DFT results

Ti2VC3 [#139] by rVV10 -> density of states within about 0.4 eV of the Fermi level 0.374 states/eV per atom
MgRuCoGe [F-43m], (110) surface, 6.3 Å film by DFT (PBEsol) -> work function 4.26 eV
ZrPdGe [Pnma], (001) surface, 3.8 Å film by r2SCAN+D3(BJ)-ATM -> theoretical band gap 0.00 eV
K3TaSe2Po2 [#42], tungsten replacing tantalum (W(Ta)), 1 in 4 by r2SCAN+rVV10 -> net spin moment of the cell 1 μB, largest spin moment on one atom 0.606 μB
SrScP(100) slab [#129], 10.4 Å film by PET-OMAD-S (machine-learned potential) -> surface energy 0.74 J/m²
Co2AgCu3 [#156] by rev-vdW-DF2 -> density of states within about 0.4 eV of the Fermi level 0.585 states/eV per atom, spin polarisation near the Fermi level -43.68 %, largest spin moment on one atom 1.636 μB
BaLaAu4 [P6/mmm], (11-20) surface, 9.5 Å film by HISS -> theoretical band gap 0.00 eV
NiCu5 [#38] by DFT-LDA -> theoretical band gap 0.00 eV
Lu2CAt2 [#164], two-dimensional (2D) nanosheet, 3 layers by OFR2 -> ionization energy 4.23 eV
La2ZnPtO6 [#148] by SevenNet-0 (machine-learned potential) -> lowest optical phonon at the zone centre (negative if imaginary) 50.92 cm⁻¹
LaGdCd6 [P-6m2] by r2SCAN meta-GGA -> density of states within about 0.4 eV of the Fermi level 0.586 states/eV per atom, spin polarisation near the Fermi level -4.90 %, largest spin moment on one atom 7.302 μB, energy of mixing from GdCd3 and LaCd3 in the P63/mmc structure 7.897 meV/atom
WVO4(010) slab [#31], 9.4 Å film by MVS -> density of states within about 0.2 eV of the Fermi level 0.390 states/eV per atom, spin polarisation near the Fermi level 81.10 %, largest spin moment on one atom 1.748 μB
CoAs2O6 [P-31m], (10-11) surface, 6.1 Å film by HISS (remark: not the ground state) -> theoretical band gap 4.90 eV
YScCSe [R3m], (11-20) surface, 7.1 Å film by r2SCAN meta-GGA -> electron affinity 2.62 eV
ordered Cd0.6Zn0.4Se0.4Te0.6 [#8], indium replacing cadmium (In(Cd)) (next to 4 Se), 1 in 9 by r2SCAN meta-GGA -> lattice constant a 7.633 Å, lattice constant b 4.407 Å, lattice constant c 18.21 Å, mean distance from the doped site to its 4 nearest neighbours 2.762 Å, change in volume per atom 1.299 %
V5GaAl2, thin (100)-oriented layer, about 9 Å thick ({110} on the underlying tetragonal axes), with In for the outermost Al by DFT-LDA -> density of states within about 0.2 eV of the Fermi level 0.901 states/eV per atom